## MgTe (magnesium telluride) [P63/m], at T = 300 K
r2SCAN+rVV10 results
median speed of heat-carrying phonons along the lowest-κ direction: 1.1 km/s
median phonon lifetime (heat-carrying modes, minimum-κ direction): 45 ps

## downeyite (SeO2), at T = 300 K
r2SCAN+rVV10 results
median speed of heat-carrying phonons along the lowest-κ direction: 1.4 km/s
median phonon lifetime (heat-carrying modes, minimum-κ direction): 6.2 ps

## AlTeS3 [P21/c], at T = 300 K
r2SCAN+rVV10 results
κ-weighted median phonon group velocity for transport along the most conductive direction: 1.4 km/s
median lifetime of phonons carrying heat along the best-conducting direction: 3.0 ps

## Cd2P2Se6 [R-3], at 300 K
r2SCAN+rVV10 results
median speed of heat-carrying phonons along the lowest-κ direction: 1.3 km/s
median phonon lifetime (heat-carrying modes, minimum-κ direction): 46 ps

## AgAlP2S6 [C2], at 300 K
r2SCAN+rVV10 results
median speed of heat-carrying phonons along the lowest-κ direction: 1.5 km/s
median phonon lifetime (heat-carrying modes, minimum-κ direction): 33 ps

## InMoO4 (indium molybdenum oxide) [Cmmm], at T = 300 K
r2SCAN+U results
κ-weighted median phonon group velocity for transport along the most conductive direction: 3.3 km/s
median lifetime of phonons carrying heat along the best-conducting direction: 4.3 ps

## LaSc3S6 (lanthanum scandium sulfide) [P21/m], at T = 300 K
DFT-r2SCAN results
κ-weighted median phonon group velocity for transport along the most conductive direction: 1.9 km/s
median lifetime of phonons carrying heat along the best-conducting direction: 5.1 ps

## Cr3MoSe8 (chromium molybdenum selenide) [Pm], at T = 600 K
r2SCAN+rVV10 results
κ-weighted median phonon group velocity for transport along the most conductive direction: 2.3 km/s
median lifetime of phonons carrying heat along the best-conducting direction: 12 ps

## La5O2NS4 [C2/m], at 300 K
DFT-r2SCAN results
median speed of heat-carrying phonons along the lowest-κ direction: 1.9 km/s
median phonon lifetime (heat-carrying modes, minimum-κ direction): 20 ps

## GeS [P3m1], at 600 K
r2SCAN+rVV10 results
median speed of heat-carrying phonons along the lowest-κ direction: 1.2 km/s
median phonon lifetime (heat-carrying modes, minimum-κ direction): 5.0 ps

## Cu2C3S3 [P-1], at T = 300 K
DFT-r2SCAN results
κ-weighted median phonon group velocity for transport along the most conductive direction: 2.3 km/s
median lifetime of phonons carrying heat along the best-conducting direction: 1.4 ps

## WMoTeSeS2 [P3m1], at 300 K
r2SCAN+rVV10 results
median speed of heat-carrying phonons along the lowest-κ direction: 1.3 km/s
median phonon lifetime (heat-carrying modes, minimum-κ direction): 140 ps

## SrPtRuO6 (strontium platinum ruthenium oxide) [P312], at T = 600 K
DFT-r2SCAN results
κ-weighted median phonon group velocity for transport along the most conductive direction: 2.0 km/s
median lifetime of phonons carrying heat along the best-conducting direction: 4.1 ps

## ZrSeS [P21/m], at T = 600 K
r2SCAN+rVV10 results
median speed of heat-carrying phonons along the lowest-κ direction: 1.6 km/s
median phonon lifetime (heat-carrying modes, minimum-κ direction): 28 ps

## TiGeTe6 [C2/m], at T = 600 K
r2SCAN+rVV10 results
κ-weighted median phonon group velocity for transport along the most conductive direction: 1.4 km/s
median lifetime of phonons carrying heat along the best-conducting direction: 5.1 ps

## RbUO3Cl [P21/m], at T = 300 K
DFT-r2SCAN results
median speed of heat-carrying phonons along the lowest-κ direction: 0.98 km/s
median phonon lifetime (heat-carrying modes, minimum-κ direction): 6.2 ps

## CaBi2O4 (calcium bismuth oxide) [C2/m], at T = 300 K
r2SCAN+rVV10 results
κ-weighted median phonon group velocity for transport along the most conductive direction: 2.0 km/s
median lifetime of phonons carrying heat along the best-conducting direction: 5.5 ps

## Cu2WO4 (copper tungsten oxide) [P-1], at T = 300 K
DFT-r2SCAN results
median speed of heat-carrying phonons along the lowest-κ direction: 0.90 km/s
median phonon lifetime (heat-carrying modes, minimum-κ direction): 6.6 ps

## ZrCuSiAs-type LaMnAsO, at T = 600 K
DFT-r2SCAN results
κ-weighted median phonon group velocity for transport along the most conductive direction: 1.8 km/s
median lifetime of phonons carrying heat along the best-conducting direction: 6.6 ps

## ordered MoTe0.5Se1.5 [P-6m2], at T = 600 K
r2SCAN+rVV10 results
κ-weighted median phonon group velocity for transport along the most conductive direction: 2.2 km/s
median lifetime of phonons carrying heat along the best-conducting direction: 14 ps

## Bi3InSn2Se8 (bismuth indium tin selenide) [C2/m], at T = 300 K
r2SCAN+rVV10 results
median speed of heat-carrying phonons along the lowest-κ direction: 0.84 km/s
median phonon lifetime (heat-carrying modes, minimum-κ direction): 18 ps

## AgGaAl4S8 [P-42m], at 600 K
DFT-r2SCAN results
median speed of heat-carrying phonons along the lowest-κ direction: 2.0 km/s
median phonon lifetime (heat-carrying modes, minimum-κ direction): 17 ps

## AgCrTeF2 [P4/mmm], at T = 300 K
DFT-r2SCAN results
κ-weighted median phonon group velocity for transport along the most conductive direction: 2.9 km/s
median lifetime of phonons carrying heat along the best-conducting direction: 2.3 ps

## WMoSeS3 [P3m1], at T = 600 K
r2SCAN+rVV10 results
κ-weighted median phonon group velocity for transport along the most conductive direction: 2.5 km/s
median lifetime of phonons carrying heat along the best-conducting direction: 25 ps